According to r²SCAN ΔSCF, Se on Si's site next to interstitial Ni in diamond cubic Si (space group Fd-3m) (charge +2, atom: Ni with 5 Si at 2.31 to 2.42 Å and 1 Se at 2.33 Å, part of the defect) (remark: such values missed their lab check, which had only other elements; one k-point can split like atoms by about 0.3 eV) has a Ni 2p core-level shift with respect to the nickel interstitial in the 0 charge state of 0.82 eV, an initial-state term of ΔEB(Ni 2p) (reference: interstitial Ni, defect charge 0) of 0.90 eV and a Ni 2p XPS shift due to final-state effects (referenced to interstitial nickel in the 0 charge state) of -0.08 eV.

At the DFT (LDA) level, antipolar orthorhombic (Pbca) HfO2 with Sc on 3.12% of the cation sites and V on 3.12% of the cation sites (stress-free, one quasi-random Hf30ScVO64 cell) (remark: not checked against measurements) shows a relative energy with respect to the ferroelectric Pca2_1 phase of -17.0 meV per formula unit.

According to DFT (LDA), wurtzite ZnO with Si on 2.08% of the cation sites and compensating vacancies on 2.08% of the cation sites (stress-free, one quasi-random Zn46SiO48 cell, uniform polarization reversal through the layered hexagonal structure) (remark: not checked against measurements) has a ferroelectric switching energy barrier of 111.2 meV per formula unit, a relative energy of the reversed state (initial state = 0, dopants not redistributed) of 0.0 meV per formula unit and a spontaneous polarization Ps (half the switched charge along c) of 88.2 μC cm⁻².

According to a mean-field microkinetic model on optB88-vdW//rev-vdW-DF2 (worse than guessing on published processes), thermal ALD of CoSi2 on Si-terminated CoSi2(111) from Co(acac)2, then SiH4 (doses: 10 Pa for 2 s then 100 Pa for 10 s, with 5 s purges, acac: acetylacetonate) (remark: this model missed its lab check; growth from the precursor alone may be false; the model has no sink for the precursor's carbon, so any that stays limits growth; saturation is unsure, as dense layers rebuild the surface; no growth of CoSi2, with solid SiO2 favoured; that may be false, as this functional puts deposition too far uphill) has a net per-cycle Si growth at 400 °C of 0.00 atoms/nm².

According to RPBE, a single Zr adatom on Mg(0001) (remark: the same calculation in r2SCAN+rVV10 missed its lab check on metal adatoms) has an adsorption energy referenced to the isolated gas-phase atom (negative if bound) of -2.538 eV.

At the HSE06 ΔSCF on r²SCAN+rVV10 geometries level, a C atom (in C5H7O2; bonded to 2 O and 2 C) of reacted acetylacetone (enol) (split into C5H7O2 (on C) and H (on C)) on bare diamond(100), with symmetric dimers (2×1) (coverage 0.99 per nm²) (remark: not checked against measurements; other products may be lower) shows a C 1s binding energy shift vs. gas-phase acetylacetone (reference C bonded to O and 2 C, bond lengths to non-H atoms 1.25, 1.43 and 1.50 Å) of 0.21 eV.

According to DFT (PBEsol), a single Ti adatom at a close-packed step of Pt(100) (remark: the adatom is metastable, as it's lower once it enters or rearranges the surface) has a relative energy of the lower-edge step site (terrace = 0) of -0.336 eV.

According to r²SCAN+rVV10, the reaction O-Zr(NEtMe)3* + H2O → O-Zr(NEtMe)2(OH)* + HNEtMe (co-reactant's ligand exchange; following O-H* + Zr(NEtMe)4 → O-Zr(NEtMe)3* + HNEtMe; the grafted Zr is bonded to one O and two OH of the surface) on hydroxylated α-Al2O3(0001) surface with 15.3 nm⁻² of bridging OH (calculated in a cell of 1.37 square nanometers) (remark: the saddle covers only part of the step) has a TS bond length of the new H-N bond of 1.11 Å, a TS bond length of the new Zr-O bond of 3.17 Å, a TS bond length of the scissile O-H bond of 1.46 Å and a TS bond length of the scissile Zr-N bond of 2.40 Å.

According to DFT (r2SCAN), sulfur on the carbon site complexed with oxygen on the carbon site in 4H-carborundum (4H phase, 0 charge state, occupying two C sites, one coordinated by 4 Si at 1.89 Å and the other by 4 Si at 1.88–1.90 Å) (remark: such values missed their lab check; the frozen core may make Si's shifts 10 to 20% too large) has a Si 2p binding energy shift relative to defect-free bulk in the initial-state approximation (single atom 3.2 Å from the defect centre) of 0.50 eV and a Si 2p binding energy shift relative to defect-free bulk in the initial-state approximation (single atom 3.6 Å from the defect centre) of -0.55 eV.

At the DFT (r2SCAN) level, a Ga atom (bonded to 4 O; 2.50 Å from the defect) at interstitial H (charge +1; as a hydroxyl; nearest metals Ga at 2.3 Å, Ga at 2.3 Å, Ga at 2.5 Å, Ga at 3.3 Å and Ga at 3.3 Å) in amorphous ternary oxide containing gallium and zinc in a mole ratio of 5 to 1 (remark: such values missed their lab check; a learned potential made the glass) shows a C_Q (e²qQ/h) of ⁷¹Ga of 16.8 MHz and an electric field gradient asymmetry parameter of 0.70.

At the HSE06 on r²SCAN geometries level, a Ga atom (bonded to 4 O at 1.80 to 1.94 Å) in amorphous Ga-Zn oxide (Ga:Zn = 1:1) (defect-free, quenched sample 6) (remark: such values missed their lab check; a learned potential made the glass) shows a C_Q (e²qQ/h) of ⁷¹Ga of 28.1 MHz.

According to r²SCAN+rVV10, a C atom (in C2H6Ga; bonded to 3 H and Ga; one of 2 alike) of the adsorbed product of the step O-H* + GaMe3 → O-GaMe2* + CH4 on hydroxylated wurtzite ZnO(10-10), with 3.0 terminal OH, 3.0 bridging OH and 3.0 H2O per nm² (coverage 0.75 per nm²) (remark: the product may have lower forms) has a C–H bond length of 1.09 Å, a C–Ga bond length of 1.95 Å and a height h above the top non-H atom of the adsorbate-free slab of 1.9 Å.

At the r²SCAN-D4//ωB97X-D3(BJ) level, the gas-phase dissociative ionization e⁻ + CoFCl(tmeda) → CoCl(tmeda) + F⁺ + 2 e⁻ (tmeda: tetramethylethylenediamine) (remark: not checked against measurements) shows an Eth (thermochemical, 0 K) of 22.60 eV.

At the TASK on r²SCAN+rVV10 geometries level, a shorted FeCAP made of (001)-oriented Pca21 Hf0.5Zr0.5O2 and (111)-oriented, nitrogen-terminated TiN electrodes (monodomain ordered-alloy film 8 cation layers thick, rock-salt TiN strained into registry with it, atomically sharp interfaces, cubic fluorite taken as zero polarization, H added to the top interface at 1/2 per outermost cation, Pup state (toward the top electrode)) (remark: not checked against measurements; an electrode reconstructed) shows an electric field across the film thickness (negative when opposing the polarisation) of 7.5 MV/cm.

According to transition-state theory on RPBE//r²SCAN+rVV10, the etch step (*N)(*O)2SiF + HF(g) + HF(g) → (*N)(*O)SiF2 + *OH + HF(g) (HF breaking the Si-O back bond, with a second HF as the proton's relay) on amorphous Si2N2O with 1.7 × 10¹⁴ NH2/cm², 3.4 × 10¹⁴ OH/cm² and 3.4 × 10¹⁴ NH/cm² (Si site, starting neighbours F 1.59 Å, O 1.62 Å, O 1.62 Å, N 1.70 Å, the 1.62 Å bond breaks, 1.18 nm² surface cell) (remark: r2SCAN+rVV10 missed its lab check on barriers; its edge-sharing tetrahedra may be unusually reactive; one patch of a glass that a learned potential made; one site of one small amorphous model; the surface is metastable, as it has a lower form) has a log10 of the rate constant in s⁻¹ for reaction from the adsorbed state at 25 °C of -13.8, a log10 of the rate constant in s⁻¹ for reaction from the adsorbed state at 250 °C of -2.7 and a log10 of the rate constant in s⁻¹ for reaction from the adsorbed state at 600 °C of 3.2.

At the r²SCAN on r²SCAN+rVV10 geometries level, the reaction Si-N + HBr → Si-Br + H-N of one molecule with one Si-N bond in Si-rich a-SiN:H with 13 at.% H (Si52N56H16 model) (at one 1.73 Å bond picked as typical, with the attacked Si bonded to 1 H and 3 N, and the leaving N to 1 H and 2 Si at angles of 107° and 149° to the bond) (remark: the same calculation in r2SCAN+rVV10 missed its lab check on reaction energies; the glass is a bond-switching model; the molecule falls apart with no barrier; the attacked bond doesn't fully break) shows an energy of reaction from the separated gas molecule and glass, negative when energetically favored of 0.32 eV.

At the r²SCAN ΔSCF on r²SCAN+rVV10 geometries level, a C atom (bonded to 3 H and Si; C-Si 1.85 Å; one of 5 alike) of intact adsorbed SiMe3(NHSiMe3) on bare (0001)-oriented β-Si3N4 surface (θ = 0.67 nm⁻²) (remark: its lab check passed, but had no case like this; the surface is metastable, as it has a lower form; at best metastable, as a reacted form is lower) shows a BE(C 1s) relative to E_vac of the surface prior to adsorption (single-line experimental calibration) of 290.25 eV.

At the r²SCAN+rVV10 level, one H2 molecule on free-standing pristine monolayer 1H-WS2 (saddle-point configuration for penetration) (remark: the gas bonds to the opening on its way, and may stay there; the molecule splits and forms again on the way) shows an aperture widening (mean in-plane retreat of the nearest S atoms from the guest) of 0.03 Å, an aperture widening (mean in-plane retreat of the nearest W atoms from the guest) of 0.12 Å, a largest atomic shift in the 2D host lattice of 0.25 Å, a deformation energy E_def of the sheet of 1.25 eV and a M_tot (spin) of 2 μB.

According to detailed balance with unit sticking on RPBE//rev-vdW-DF2, I2 on the Al-terminated (110) surface of D0₂₃ ZrAl3 (remark: the same calculation in rev-vdW-DF2 missed its lab check on binding energies; some starts fell apart, so it may be short-lived) has a log10 k_des (s⁻¹) at 200 °C of 4.3, a log10 k_des (s⁻¹) at 300 °C of 6.2 and a log10 k_des (s⁻¹) at 400 °C of 7.5.

At the hybrid DFT (HSE06) level, an N atom (bonded to 1 H at 1.02 Å and 2 Si at 1.77 to 1.79 Å; bonded to the added H; 0.4 Å into the Si from the interface) at interstitial H (charge +1; 0.4 Å into the amorphous Si3N4 from the interface) in a stack of (001)Si/Si3N4 structure (remark: one small model of the interface; a bond of the stack has broken) shows a ground-state intrinsic atomic orbital (IAO) charge on the nitrogen atom of -0.98 e.

According to DFT (r2SCAN), an In atom (with a share of the trapped electrons; neighbours O at 2.15, 2.23, 2.24, 2.26 and 2.61 Å; nearest metal In at 3.12 Å; 4.34 Å from the defect) at interstitial H (charge -1; as a hydroxyl; nearest metals Ga at 2.5 Å, In at 2.6 Å, Zn at 2.6 Å, Zn at 3.0 Å and In at 3.1 Å) in a-In–Ga–Zn–O with cation ratio In:Ga:Zn = 3:2:1 (remark: not checked against measurements; a learned potential made the glass; it may ionize in a larger cell; metals trap two of the electrons, and in HSE06 such forms are almost never as stable as charge +1; includes a lasting rearrangement of the glass; without the cell's charged background, about 0.2 eV higher per unit of positive charge; with the core hole its sign may differ) has an initial-state In 1s core-level shift (CLS) from the mean In binding energy in the defect-free film of 0.41 eV and an initial-state In 1s core-level shift (CLS) from the same atom's binding energy in the pristine structure of 0.10 eV.

At the RPBE//rev-vdW-DF2 level, conversion of surface-bound cyclo[C(CHCHO)CHCHCHCH] to cyclo[C(CHCO)CHCHCHCH] by O adatoms, with OH* as co-product, on Rh(100) shows a transition-state energy relative to the separately adsorbed reactants of 1.12 eV.

According to rev-vdW-DF2, the surface step Al(C2H5)2I* → Al(C2H5)I* + C2H5* on aluminum/copper-terminated θ-CuAl2(101) (remark: this method missed its lab check; a bond is so stretched that an adsorbate may be little more than its pieces; the barrier may be far too high, as the path may not begin at the reactant's lowest pose; no saddle was found on the path) has a proposed-path barrier height above the adsorbed initial state of 0.47 eV.

According to r²SCAN+rVV10 on r²SCAN geometries, an extra Ir atom in amorphous GeO2 (charge +2, Fermi level at mid-gap, mean over cells' lowest sites) (remark: not checked against measurements; a learned potential made the glass) has a heat of solution relative to bulk Ir of 3.66 eV and a solution energy referenced to the isolated Ir atom of -3.92 eV.

According to DFT (r2SCAN), an O atom (bonded to 3 Ga; 2.87 Å from the defect) at an O vacancy (charge 0; the missing O was bonded to 2 Ga and 1 Zn; nearest metals Ga at 1.2 Å, Ga at 1.5 Å, Zn at 2.7 Å, Ga at 3.5 Å and Zn at 3.6 Å) in amorphous ternary oxide containing gallium and zinc in a mole ratio of 2 to 1 (remark: not checked against measurements; a learned potential made the glass; includes a lasting rearrangement of the glass; with the core hole its sign may differ) has an initial-state O 1s core-level shift (CLS) from the mean O binding energy in the defect-free film of 0.32 eV and an initial-state O 1s core-level shift (CLS) from the same atom's binding energy in the pristine structure of -0.25 eV.

At the harmonic transition-state theory on RPBE//rev-vdW-DF2 level, the reaction SiH(CH3)3* → Si(CH3)3* + H* on Ru(0001) precovered with 9.8 O per nm² (1.02 nm² cell) (remark: may be too fast, as any rise to the separated fragments isn't counted) shows a log10(k1/s⁻¹), forward step, T = 200 °C of 6.5, a log10(k1/s⁻¹), forward step, T = 300 °C of 7.5 and a log10(k1/s⁻¹), forward step, T = 400 °C of 8.1.

At the r²SCAN molecular dynamics level, one impact of a neutral 50 eV Ar atom on α-quartz SiO2(0001) with 9.7 geminal silanols per nm², after 6.3 exchanges per nm² of OH for F (incident along the normal, aimed at a point 0.1 Å from the highest Si atom, on a line that passes 1.10 Å from F 0.1 Å above the top and 1.50 Å from O 0.4 Å below the top, slab at 0 K) (remark: not checked against measurements; one trajectory, not a mean) shows a number of unrestored bonds in the slab between the remaining atoms, after relaxing of 3 and a bond formation count in the slab between the remaining atoms, after relaxing of 4.

At the B3LYP-D4/C-PCM level, the transition state in the aqueous oxidation of the Si-H bond of Si-H at a corner of a ten-atom cage cut from silicon and capped with H, as on a (111) face (a cluster model of silicon) by H2O2 with HCl (3 further explicit waters, etchant at 1 mol/L, its parts already together, one-step oxidation; at this point: Si-O forms, H-O forms, Si-H breaks, O-O breaks and 2 H transfers) shows a Si–H distance to the leaving group of 1.575 Å, an imaginary frequency (absolute value) of 783 cm^-1, an interatomic distance r(Si-O) for the developing bond of 2.972 Å and a bond angle between the attacking and departing groups of 7 deg.

According to rev-vdW-DF2//r²SCAN+rVV10, SiH2Cl2 adsorbate on zinc-blende ZnS(110) carrying one H2S per outermost Zn, a third of them dissociated (SH + H) (molecularly adsorbed at 0.82 per nm²) (remark: not checked against measurements) has an E_slab+ads − E_slab − E_ads,free of -0.38 eV.

According to HSE06 on r²SCAN geometries, an O atom (bonded to 3 In; 4.00 Å from the defect) at interstitial H (charge -1; as a hydroxyl; nearest metals In at 2.4 Å, In at 2.5 Å, In at 2.5 Å, In at 2.9 Å and Ga at 3.2 Å) in amorphous In-Ga oxide (In:Ga = 2:1) (remark: such values missed their lab check; a learned potential made the glass; it may ionize in a larger cell; metals trap two of the electrons, and in HSE06 such forms are almost never as stable as charge +1; includes a lasting rearrangement of the glass) has a ¹⁷O C_Q of 6.53 MHz.

According to r²SCAN + T-matrix and Boltzmann transport, vanadium on the indium site in IGZO (space group R3m) (ordered model, q = +1, 1 unpaired electron(s), no phonon–free-carrier scattering, direction-averaged) (remark: this method missed its lab check on dopants that give free carriers; the defect's scattering is probably a little low; leaves out scattering by the defect's spin or reorientation; the change in the bonds probably reaches beyond the atoms calculated; the real, disordered material conducts heat much less well) has a defect concentration for a 10% reduction in lattice thermal conductivity at 300 K of 5.2e+19 per cm³.

At the r²SCAN+rVV10//rev-vdW-DF2 level, *OCHCC(O)O → *CHCC(O)O + *O over Ir(100) (remark: the same calculation in rev-vdW-DF2 missed its lab check; the barrier may be too low, as DFT didn't follow the whole path) shows an Ea from the adsorbed reactant of 1.16 eV.